| formula | symmetry | case | theory | result |
|---|---|---|---|---|
| rhombohedral CsGeI3 | R3m | - | r2SCAN+rVV10 | band centre from the valence band top (filled shells, I 5p) -2.61 eV |
| CsCaBiF6 | Imma | - | r2SCAN | energy above hull 95 meV/atom; cohesive energy 4.31 eV/atom; density 3.97 g/cm³; formation energy with spin-orbit coupling -3.099 eV/atom |
| monoclinic silver copper fluoride AgCu2F8 | P21/c | - | r2SCAN | energy above hull 107 meV/atom; cohesive energy 3.08 eV/atom; density 4.70 g/cm³ |
| orthorhombic sodium copper chromium fluoride Na2CuCrF7 | Pnma | - | r2SCAN+U | energy above hull 6 meV/atom; density 3.57 g/cm³ |
| orthorhombic cesium lithium indium phosphide Cs2LiInP2 | Ibam | - | HSE06 | calculated band gap 1.90 eV |
| orthorhombic scandium sulfide Sc2S3 | Pnma | - | r2SCAN | electron mass (along c) 0.89 m_e; electron mass (along b) 1.1 m_e; electron mass (along a) 1.9 m_e |
| Hf4NiC2 | Cmcm | - | r2SCAN | mean Bader basin volume (Hf) 13.9 Å³; mean Bader basin volume (Ni) 21.4 Å³; mean Bader basin volume (C) 14.3 Å³ |
| trigonal Sn3P2Se6 | P-3 | 119Sn Mössbauer effect | r2SCAN+rVV10 | mean isomer shift against CaSnO3 or SnO2 3.86 mm/s |
| tetragonal Hf-V-Pd compound HfVPd14 | P4/mmm | - | r2SCAN | states at the Fermi level per eV per atom of its element (Hf 5d) 0.28; states at the Fermi level per eV per atom of its element (V 3d) 1.77; states at the Fermi level per eV per atom of its element (Pd 4d) 0.84 |
| BaFeRhP2 | I-4m2 | - | r2SCAN | energy of formation -0.94 eV/atom |
| hexagonal sodium copper gold telluride Na2CuAuTe2 | P-6m2 | - | r2SCAN+rVV10 | absorption of a small sphere in water (400 to 700 nm) 4.6 μm²/μm³; absorption of a small sphere in water (700 to 1350 nm) 2.8 μm²/μm³ |
| tetragonal Nb-Pd-Pt compound NbPd2Pt | I4/mmm | - | r2SCAN | mean Bader basin volume (Nb) 12.5 Å³; mean Bader basin volume (Pd) 15.4 Å³; mean Bader basin volume (Pt) 18.2 Å³ |
| hexagonal Ag-Zn-In compound Ag6Zn6In | P6/mmm | - | r2SCAN | resistivity times mean free path along worst axis 16.1 ×10⁻¹⁶ Ω m² |
| orthorhombic Cu-Au-Ga compound Cu4AuGa | Pmmn | - | r2SCAN | nearest neighbours (Cu–Cu) 2.53 Å; nearest neighbours (Cu–Ga) 2.58 Å; nearest neighbours (Au–Ga) 2.64 Å |
| rhombohedral strontium platinum fluoride SrPtF6 | R-3m | - | r2SCAN | elastic constant (C11) 83.8 GPa; elastic constant (C12) 54.8 GPa; elastic constant (C13) 44.6 GPa; elastic constant (C33) 154 GPa; elastic constant (C44) 30.9 GPa; elastic constant (C14) -1.7 GPa |
| PtGe3P2 | P1 | - | r2SCAN | distance to the next valence band 0.25 eV |
| orthorhombic strontium tin selenide Sr3SnSe4 | Pmm2 | - | r2SCAN+rVV10 | bulk over shear modulus 1.68; longitudinal sound speed 4.06 km/s; transverse sound speed 2.34 km/s; mean sound speed 2.60 km/s; Debye temperature 249 K; minimum lattice thermal conductivity 0.51 W/(m K) |
| tetragonal Zr-Ag compound ZrAg4 | I4/m | - | r2SCAN | plasma frequency 3.32 eV; rms Fermi velocity 4.46 ×10⁵ m/s; resistivity times mean free path 23.1 ×10⁻¹⁶ Ω m²; lowest plasma frequency 2.80 eV; highest plasma frequency 4.17 eV; resistivity times mean free path along best axis 14.8 ×10⁻¹⁶ Ω m² |
| triclinic sodium bismuth vanadium oxide NaBi3V2O10 | P1 | - | r2SCAN | elastic constant (C24) -7.8 GPa; elastic constant (C25) -2.2 GPa; elastic constant (C26) -23.9 GPa; elastic constant (C34) 0.8 GPa; elastic constant (C35) -4.5 GPa; elastic constant (C36) 9.5 GPa |
| tetragonal Mg-Co compound Mg2Co | I4/mcm | - | r2SCAN | interband ε2 (0.5 eV) 81; interband ε2 (0.75 eV) 34; interband ε2 (1 eV) 20; interband ε2 (1.25 eV) 16; interband ε2 (1.5 eV) 14; interband ε2 (2 eV) 19 |
| La2Y3Au4 | P21/c | - | r2SCAN | states at Fermi level with spin-orbit coupling 0.97 per eV per atom |
| cubic ytterbium rhodium germanide Yb3Rh4Ge13 | Pm-3n | - | r2SCAN | mean Bader basin volume (Yb) 15.2 Å³; mean Bader basin volume (Rh) 18.3 Å³; mean Bader basin volume (Ge) 18.5 Å³ |
| orthorhombic VOBr | Pmmn | - | r2SCAN+U+rVV10 | field gradient Vzz (V) 5.35 ×10²¹ V/m²; field gradient's asymmetry (V) 0.96; quadrupole coupling size (V) 6.72 MHz; highest NQR line (V) 1.30 MHz; field gradient Vzz (O) 1.86 ×10²¹ V/m²; field gradient's asymmetry (O) 0.14 |
| monoclinic Sr2AgP2O8 | C2/m | - | r2SCAN | mean spins with what they induce (Ag) 1 μB |
| tetragonal yttrium vanadium manganese silicide YVMnSi2 | I-4m2 | - | r2SCAN | electrons per atom (filled shells, Si 3p) 3.2; band centre from the Fermi level (filled shells, Si 3p) -3.23 eV |
| Ca5Mg3 | I4/mcm | - | r2SCAN | interband ε2 (0.5 eV) 89; interband ε2 (0.75 eV) 33; interband ε2 (1 eV) 18; interband ε2 (1.25 eV) 11; interband ε2 (1.5 eV) 7.0; interband ε2 (2 eV) 3.2 |
| Zr3NiPdAuZn3 | P-6 | - | r2SCAN | unscreened plasma energy of free electrons 3.11 eV; least unscreened plasma energy over polarisations 2.14 eV; lowest plasmon 13.66 eV; plasmonic quality −ε1/ε2 at 633 nm 0.03; sunlight absorbed by an opaque piece 42 %; daylight through a 10 nm film 18 % |
| orthorhombic cesium plutonium bromide Cs4PuBr6 | Cmce | - | r2SCAN+U | nearest neighbours (Pu–Br) 3.04 Å; nearest neighbours (Cs–Br) 3.59 Å |
| monoclinic WO9S2 | P21/c | - | r2SCAN+rVV10 shifted to the HSE06 gap | refractive index at long wavelengths 1.76; electronic permittivity 3.11; refractive index at 589 nm 1.79; birefringence at long wavelengths 0.088; birefringence at 589 nm 0.093; Abbe number 41 |
| orthorhombic NpPN | Cmcm | 237Np Mössbauer effect | r2SCAN | isomer shift against NpAl2 (Np) -9 mm/s |
| LuPS4 | P-1 | - | r2SCAN + SOC | valence spin splitting 0.00 meV; valence spin splitting coefficient α 0.00 eV Å; conduction spin splitting 0.00 meV; conduction spin splitting coefficient α 0.00 eV Å |
| orthorhombic Y-In-Ga compound Y2In3Ga3 | Pmmm | - | r2SCAN | absorption of a small sphere in water (400 to 700 nm) 11 μm²/μm³; absorption of a small sphere in water (700 to 1350 nm) 3.5 μm²/μm³ |